According to DFT (PBEsol), ordered Hf₀.₅Zr₀.₅O₂ in I4₁/a, no. 88 has an energy relative to the Pc structure of 17.38 meV/atom.

At the DFT-LDA level, HfTiO4 in P21/c shows an energy relative to the Pc structure of 48.50 meV/atom.

At the SevenNet-0 (machine-learned potential) level, LuTaO₄ in P2/c, no. 13 shows an energy relative to the Pc structure of -32.11 meV/atom.